amorphous InGaZnO4, Zn atom (bonded to 4 O; 2.63 Å from the defect) at an O vacancy holding one H (charge -1; as H on metal; the missing O was bonded to 1 In and 2 Ga; nearest metals Ga at 1.7 Å, Ga at 1.8 Å, In at 2.4 Å, Zn at 2.8 Å and Zn at 3.2 Å) by r²SCAN (remark: not checked against measurements; a learned potential made the glass; metals trap two of the electrons, and in HSE06 such forms are almost never as stable as charge +1; without the cell's charged background, about 0.2 eV higher per unit of positive charge; with the core hole its sign may differ) → initial-state Zn 1s binding-energy shift (relative to its element's mean in the defect-free film) -0.08 eV, initial-state Zn 1s binding-energy shift (relative to the same atom without the defect) -0.14 eV
amorphous 1:1:2 indium-gallium-zinc oxide, Zn atom (bonded to 4 O; 3.04 Å from the defect) at interstitial H (charge -1; as a hydroxyl; nearest metals Zn at 2.5 Å, Zn at 2.6 Å, Ga at 2.7 Å, In at 2.9 Å and Zn at 3.0 Å) by r²SCAN (remark: not checked against measurements; a learned potential made the glass; metals trap two of the electrons, and in HSE06 such forms are almost never as stable as charge +1; includes a lasting rearrangement of the glass; without the cell's charged background, about 0.2 eV higher per unit of positive charge; with the core hole its sign may differ) → initial-state Zn 1s binding-energy shift (relative to its element's mean in the defect-free film) -0.15 eV, initial-state Zn 1s binding-energy shift (relative to the same atom without the defect) 0.26 eV
amorphous 2:1:3 indium-gallium-zinc oxide, Zn atom (bonded to 3 O; to 5 O without the defect; 2.33 Å from the defect) at an O vacancy holding two H (charge +2; as one H on metal and a hydroxyl; the missing O was bonded to 1 Ga and 3 Zn; nearest metals Zn at 1.9 Å, Zn at 2.0 Å, Zn at 2.3 Å, Ga at 3.1 Å and Zn at 3.4 Å) by r²SCAN (remark: not checked against measurements; a learned potential made the glass; without the cell's charged background, about 0.2 eV higher per unit of positive charge; with the core hole its sign may differ) → initial-state Zn 1s binding-energy shift (relative to its element's mean in the defect-free film) 0.57 eV, initial-state Zn 1s binding-energy shift (relative to the same atom without the defect) 0.81 eV
amorphous Ga-Zn oxide (Ga:Zn = 1:1), Zn atom (bonded to 3 O and 1 H; to 4 O without the defect; 1.66 Å from the defect) at an O vacancy with one H 4.0 Å away (charge -1; as H on metal; the missing O was bonded to 2 Ga and 2 Zn; the metals nearest to the vacant site are Ga at 1.3 Å, Zn at 1.8 Å, Zn at 2.1 Å, Zn at 3.2 Å and Zn at 3.4 Å) by r²SCAN (remark: not checked against measurements; a learned potential made the glass; metals trap two of the electrons; without the cell's charged background, about 0.2 eV higher per unit of positive charge; with the core hole its sign may differ) → initial-state Zn 1s binding-energy shift (relative to its element's mean in the defect-free film) 0.25 eV, initial-state Zn 1s binding-energy shift (relative to the same atom without the defect) -0.04 eV
amorphous In-Ga-Zn oxide (In:Ga:Zn = 1:4:1), Zn atom (bonded to 5 O; 3.84 Å from the defect) at an O vacancy with one H 2.0 Å away (charge -1; as H on metal; the missing O was bonded to 1 In and 2 Ga; the metals nearest to the vacant site are Ga at 1.5 Å, In at 1.6 Å, Ga at 2.3 Å, Ga at 3.3 Å and Zn at 3.6 Å) by r²SCAN (remark: not checked against measurements; a learned potential made the glass; metals trap two of the electrons, and in HSE06 such forms are almost never as stable as charge +1; without the cell's charged background, about 0.2 eV higher per unit of positive charge; with the core hole its sign may differ) → initial-state Zn 1s binding-energy shift (relative to its element's mean in the defect-free film) -0.21 eV, initial-state Zn 1s binding-energy shift (relative to the same atom without the defect) 0.01 eV
amorphous 2:3:1 indium-gallium-zinc oxide, Zn atom (bonded to 4 O; 3.47 Å from the defect) at an O vacancy holding one H (charge +1; as H on metal; the missing O was bonded to 2 In and 2 Ga; nearest metals Ga at 1.9 Å, Ga at 2.2 Å, In at 2.4 Å, In at 2.4 Å and Zn at 3.5 Å) by r²SCAN (remark: not checked against measurements; a learned potential made the glass; without the cell's charged background, about 0.2 eV higher per unit of positive charge; with the core hole its sign may differ) → initial-state Zn 1s binding-energy shift (relative to its element's mean in the defect-free film) -0.09 eV, initial-state Zn 1s binding-energy shift (relative to the same atom without the defect) 0.04 eV
amorphous ternary oxide containing gallium and zinc in a mole ratio of 1 to 2, Zn atom (bonded to 4 O; 2.99 Å from the defect) at an O vacancy holding two H (charge 0; as two H on metals; the missing O was bonded to 1 Ga and 3 Zn; nearest metals Ga at 1.8 Å, Zn at 2.1 Å, Zn at 2.2 Å, Zn at 3.1 Å and Zn at 3.2 Å) by r²SCAN (remark: not checked against measurements; a learned potential made the glass; includes a lasting rearrangement of the glass; with the core hole its sign may differ) → initial-state Zn 1s binding-energy shift (relative to its element's mean in the defect-free film) -0.26 eV, initial-state Zn 1s binding-energy shift (relative to the same atom without the defect) -0.19 eV
amorphous ternary oxide containing indium and zinc in a mole ratio of 1 to 2, Zn atom (bonded to 4 O; 1.89 Å from the defect) at an O vacancy (charge +2; the missing O was bonded to 2 In and 2 Zn; nearest metals Zn at 1.9 Å, In at 1.9 Å, Zn at 2.0 Å, In at 2.5 Å and Zn at 3.0 Å) by r²SCAN (remark: not checked against measurements; a learned potential made the glass; without the cell's charged background, about 0.2 eV higher per unit of positive charge; with the core hole its sign may differ) → initial-state Zn 1s binding-energy shift (relative to its element's mean in the defect-free film) 0.39 eV, initial-state Zn 1s binding-energy shift (relative to the same atom without the defect) 0.36 eV
amorphous 1:3:6 indium-gallium-zinc oxide, Zn atom (bonded to 4 O; 3.82 Å from the defect) at an O vacancy with one H 4.2 Å away (charge -1; as H on metal; the missing O was bonded to 1 Ga and 3 Zn; the metals nearest to the vacant site are Zn at 1.4 Å, Zn at 1.4 Å, Zn at 1.6 Å, Zn at 3.4 Å and Zn at 3.4 Å) by r²SCAN (remark: not checked against measurements; a learned potential made the glass; metals trap two of the electrons, and in HSE06 such forms are almost never as stable as charge +1; without the cell's charged background, about 0.2 eV higher per unit of positive charge; with the core hole its sign may differ) → initial-state Zn 1s binding-energy shift (relative to its element's mean in the defect-free film) -0.08 eV, initial-state Zn 1s binding-energy shift (relative to the same atom without the defect) -0.01 eV
amorphous 3:2:1 indium-gallium-zinc oxide, Zn atom (neighbours O at 1.92, 1.95, 2.03, 2.05 and 2.37 Å; nearest metal Ga at 2.88 Å), pristine structure from quench run 8 by r²SCAN (remark: not checked against measurements; a learned potential made the glass) → initial-state Zn 1s binding-energy shift (relative to its element's mean in the defect-free film) -0.16 eV
amorphous In-Ga-Zn oxide (In:Ga:Zn = 1:1:4), Zn atom (bonded to 4 O; 3.55 Å from the defect) at an O vacancy (charge +2; the missing O was bonded to 1 In and 3 Zn; nearest metals Zn at 1.8 Å, Zn at 2.0 Å, Zn at 2.2 Å, In at 2.4 Å and Ga at 3.5 Å) by r²SCAN (remark: not checked against measurements; a learned potential made the glass; without the cell's charged background, about 0.2 eV higher per unit of positive charge; with the core hole its sign may differ) → initial-state Zn 1s binding-energy shift (relative to its element's mean in the defect-free film) 0.24 eV, initial-state Zn 1s binding-energy shift (relative to the same atom without the defect) -0.14 eV
amorphous ternary oxide containing indium and zinc in a mole ratio of 2 to 1, Zn atom (bonded to 4 O; 1.91 Å from the defect) at an O vacancy (charge 0; the missing O was bonded to 1 In and 3 Zn; nearest metals Zn at 1.9 Å, In at 2.2 Å, Zn at 2.3 Å, Zn at 2.3 Å and In at 3.3 Å) by r²SCAN (remark: not checked against measurements; a learned potential made the glass; includes a lasting rearrangement of the glass; with the core hole its sign may differ) → initial-state Zn 1s binding-energy shift (relative to its element's mean in the defect-free film) 0.40 eV, initial-state Zn 1s binding-energy shift (relative to the same atom without the defect) 0.26 eV
amorphous 1:3:2 indium-gallium-zinc oxide, Zn atom (bonded to 4 O; 3.84 Å from the defect) at an O vacancy holding one H (charge +1; as H on metal; the missing O was bonded to 2 Ga and 2 Zn; nearest metals Zn at 1.7 Å, Ga at 1.9 Å, Ga at 2.3 Å, Zn at 2.4 Å and Ga at 3.4 Å) by r²SCAN (remark: not checked against measurements; a learned potential made the glass; without the cell's charged background, about 0.2 eV higher per unit of positive charge; with the core hole its sign may differ) → initial-state Zn 1s binding-energy shift (relative to its element's mean in the defect-free film) 0.15 eV, initial-state Zn 1s binding-energy shift (relative to the same atom without the defect) -0.10 eV
amorphous 5:1:6 indium-gallium-zinc oxide, Zn atom (bonded to 4 O; 2.97 Å from the defect) at interstitial H (charge -1; as a hydroxyl; nearest metals Zn at 2.3 Å, Zn at 2.4 Å, Zn at 2.5 Å, In at 2.5 Å and Zn at 2.8 Å) by r²SCAN (remark: not checked against measurements; a learned potential made the glass; it may ionize in a larger cell; metals trap two of the electrons, and in HSE06 such forms are almost never as stable as charge +1; without the cell's charged background, about 0.2 eV higher per unit of positive charge; with the core hole its sign may differ) → initial-state Zn 1s binding-energy shift (relative to its element's mean in the defect-free film) -0.13 eV, initial-state Zn 1s binding-energy shift (relative to the same atom without the defect) -0.06 eV
amorphous In-Zn oxide (In:Zn = 1:1), Zn atom (bonded to 4 O; 3.51 Å from the defect) at interstitial H (charge -1; as a hydroxyl; nearest metals Zn at 2.4 Å, Zn at 2.5 Å, Zn at 2.8 Å, Zn at 2.8 Å and Zn at 2.8 Å) by r²SCAN (remark: not checked against measurements; a learned potential made the glass; it may ionize in a larger cell; metals trap two of the electrons, and in HSE06 such forms are almost never as stable as charge +1; without the cell's charged background, about 0.2 eV higher per unit of positive charge; with the core hole its sign may differ) → initial-state Zn 1s binding-energy shift (relative to its element's mean in the defect-free film) 0.41 eV, initial-state Zn 1s binding-energy shift (relative to the same atom without the defect) 0.06 eV
amorphous ternary oxide containing gallium and zinc in a mole ratio of 5 to 1, Zn atom (bonded to 4 O; 3.88 Å from the defect) at an O vacancy holding one H (charge +1; as H on metal; the missing O was bonded to 3 Ga; nearest metals Ga at 1.6 Å, Ga at 1.9 Å, Ga at 2.3 Å, Ga at 3.2 Å and Ga at 3.6 Å) by r²SCAN (remark: not checked against measurements; a learned potential made the glass; includes a lasting rearrangement of the glass; without the cell's charged background, about 0.2 eV higher per unit of positive charge; with the core hole its sign may differ) → initial-state Zn 1s binding-energy shift (relative to its element's mean in the defect-free film) -0.28 eV, initial-state Zn 1s binding-energy shift (relative to the same atom without the defect) -0.66 eV
amorphous Ga-Zn oxide (Ga:Zn = 1:5), Zn atom (bonded to 4 O; 2.33 Å from the defect) at an O vacancy holding two H (charge +2; as one H on metal and a hydroxyl; the missing O was bonded to 4 Zn; nearest metals Zn at 1.9 Å, Zn at 1.9 Å, Zn at 2.3 Å, Zn at 2.9 Å and Zn at 3.1 Å) by r²SCAN (remark: not checked against measurements; a learned potential made the glass; without the cell's charged background, about 0.2 eV higher per unit of positive charge; with the core hole its sign may differ) → initial-state Zn 1s binding-energy shift (relative to its element's mean in the defect-free film) -0.08 eV, initial-state Zn 1s binding-energy shift (relative to the same atom without the defect) 0.24 eV
amorphous 5:1:3 indium-gallium-zinc oxide, Zn atom (bonded to 5 O; to 4 O without the defect; 2.56 Å from the defect) at interstitial H (charge -1; as a hydroxyl; nearest metals Zn at 2.6 Å, Zn at 2.6 Å, In at 2.6 Å, In at 2.6 Å and Ga at 2.7 Å) by r²SCAN (remark: not checked against measurements; a learned potential made the glass; metals trap two of the electrons, and in HSE06 such forms are almost never as stable as charge +1; includes a lasting rearrangement of the glass; without the cell's charged background, about 0.2 eV higher per unit of positive charge; with the core hole its sign may differ) → initial-state Zn 1s binding-energy shift (relative to its element's mean in the defect-free film) -0.02 eV, initial-state Zn 1s binding-energy shift (relative to the same atom without the defect) -0.29 eV
amorphous In-Zn oxide (In:Zn = 5:1), Zn atom (bonded to 3 O; to 4 O without the defect; 1.59 Å from the defect) (the higher in shift of 2 such) at an O vacancy (charge 0; the missing O was bonded to 1 In and 2 Zn; nearest metals Zn at 1.6 Å, Zn at 1.6 Å, In at 1.8 Å, In at 3.1 Å and In at 3.6 Å) by r²SCAN (remark: not checked against measurements; a learned potential made the glass; with the core hole its sign may differ) → initial-state Zn 1s binding-energy shift (relative to its element's mean in the defect-free film) 1.15 eV, initial-state Zn 1s binding-energy shift (relative to the same atom without the defect) 1.11 eV
amorphous In-Zn oxide (In:Zn = 1:3), Zn atom (bonded to 4 O; 2.90 Å from the defect) at interstitial H (charge +1; as a hydroxyl; nearest metals Zn at 2.4 Å, Zn at 2.5 Å, In at 2.6 Å, In at 2.9 Å and Zn at 2.9 Å) by r²SCAN (remark: not checked against measurements; a learned potential made the glass; includes a lasting rearrangement of the glass; without the cell's charged background, about 0.2 eV higher per unit of positive charge; with the core hole its sign may differ) → initial-state Zn 1s binding-energy shift (relative to its element's mean in the defect-free film) 0.15 eV, initial-state Zn 1s binding-energy shift (relative to the same atom without the defect) 0.24 eV
amorphous ternary oxide containing gallium and zinc in a mole ratio of 2 to 1, Zn atom (bonded to 4 O; 3.97 Å from the defect) at interstitial H (charge -1; as a hydroxyl; nearest metals Ga at 2.5 Å, Zn at 2.5 Å, Zn at 2.5 Å, Ga at 3.0 Å and Ga at 3.0 Å) by r²SCAN (remark: not checked against measurements; a learned potential made the glass; metals trap two of the electrons; includes a lasting rearrangement of the glass; without the cell's charged background, about 0.2 eV higher per unit of positive charge; with the core hole its sign may differ) → initial-state Zn 1s binding-energy shift (relative to its element's mean in the defect-free film) 0.21 eV, initial-state Zn 1s binding-energy shift (relative to the same atom without the defect) 0.17 eV
amorphous In-Ga-Zn oxide (In:Ga:Zn = 2:1:2), Zn atom (neighbours O at 1.95, 1.95, 2.01 and 2.08 Å; nearest metal Zn at 3.18 Å; 2.48 Å from the defect) at interstitial H (charge +1; as a hydroxyl; nearest metals Zn at 2.5 Å, Zn at 2.5 Å, Ga at 2.5 Å, In at 2.7 Å and In at 3.2 Å) by r²SCAN (remark: not checked against measurements; a learned potential made the glass; without the cell's charged background, about 0.2 eV higher per unit of positive charge; with the core hole its sign may differ) → initial-state Zn 1s binding-energy shift (relative to its element's mean in the defect-free film) 0.32 eV, initial-state Zn 1s binding-energy shift (relative to the same atom without the defect) 0.52 eV
amorphous 1:2:1 indium-gallium-zinc oxide, Zn atom (bonded to 4 O; 3.48 Å from the defect) at interstitial H (charge -1; as H on metal; nearest metals Zn at 1.6 Å, Zn at 1.8 Å, Zn at 2.9 Å, In at 3.3 Å and Ga at 3.5 Å) by r²SCAN (remark: not checked against measurements; a learned potential made the glass; usually not the lowest form at this charge; includes a lasting rearrangement of the glass; without the cell's charged background, about 0.2 eV higher per unit of positive charge; with the core hole its sign may differ) → initial-state Zn 1s binding-energy shift (relative to its element's mean in the defect-free film) 0.25 eV, initial-state Zn 1s binding-energy shift (relative to the same atom without the defect) -0.09 eV
amorphous In-Ga-Zn oxide (In:Ga:Zn = 4:1:1), Zn atom (neighbours O at 1.92, 2.06 and 2.13 Å; H at 1.56 Å; nearest metal Ga at 2.93 Å; 1.56 Å from the defect) at interstitial H (charge -1; as H on metal; nearest metals Zn at 1.6 Å, In at 2.4 Å, Ga at 2.9 Å, In at 3.0 Å and In at 3.0 Å) by r²SCAN (remark: not checked against measurements; a learned potential made the glass; usually not the lowest form at this charge; without the cell's charged background, about 0.2 eV higher per unit of positive charge; with the core hole its sign may differ) → initial-state Zn 1s binding-energy shift (relative to its element's mean in the defect-free film) 0.28 eV, initial-state Zn 1s binding-energy shift (relative to the same atom without the defect) 0.25 eV